crystal, space group, case, method, remark, E_form [eV]
TlAlI4 (thallium aluminum iodide), "P2_1/c, monoclinic", "neutral He interstitial defect (He_i), 24-atom supercell, referenced to the pure elements", DFT-PBEsol, -, 0.11
AlCr3FeMgO8, "R3m, rhombohedral", "neutral H interstitial defect (H_i), 28-atom supercell, referenced to the pure elements", vdW-DF-C09, not the ground state; doubtful: it includes the strain energy of another functional's geometry, 1.37
MgZr3Ni8, Cm, "neutral Mg-on-Zr antisite (next to 1 Mg, 12 Ni and 3 Zr), 36-atom cell, from the pure elements", r²SCAN+rVV10, -, 0.83
Y-Ni-Ga compound YNi4Ga6, "P-6m2, hexagonal", "neutral vacant Ni site (Va_Ni) (9-fold site), 33-atom supercell, referenced to the pure elements", DFT (r2SCAN), -, 0.78
Co-Ag-Cu compound CoAgCu, "C2/m, monoclinic", "neutral Cu antisite on the Co site (Cu_Co), 36-atom supercell, referenced to the pure elements", DFT (r2SCAN), -, -0.23
V-Rh compound V15Rh, "Pm-3m, cubic", "neutral vacant vanadium site (Va_V) (site 3 of 4), 32-site supercell, μ_V at the V-rich limit", DFT-PBEsol, -, 2.88
Rb-Sn-Bi compound RbSnBi, "P6_3mc, hexagonal", "neutral vacant Sn site (Va_Sn), 24-atom supercell, referenced to the pure elements", hybrid DFT (HSE06), doubtful: it includes the strain energy of another functional's geometry, 1.53
MgMnO2, C2/m, "neutral Mg vacancy, 32-atom cell, from the pure elements", DFT-PBEsol, -, 2.42
ordered In0.75Al0.25P, "I-42m, tetragonal", "neutral vacant Al site (Va_Al), 32-atom supercell, referenced to the pure elements", DFT-PBEsol, -, 4.74
CoCNO2H5Cl2, "C2/c, monoclinic", "neutral vacant N site (Va_N), 48-atom supercell, referenced to the pure elements", rVV10, -, 3.30
In3Ga4AlSb8, Cm, "neutral Sb-on-In antisite (site 1 of 3), 48-atom cell, from the pure elements", DFT (r2SCAN), doubtful, 1.66
Hf3Zr3TaN8 (hafnium zirconium tantalum nitride), "R-3m, rhombohedral", "neutral Ta antisite on the Zr site (Ta_Zr), 30-atom supercell, referenced to the pure elements", r²SCAN+SOC, doubtful: it includes the strain energy of another functional's geometry, 1.92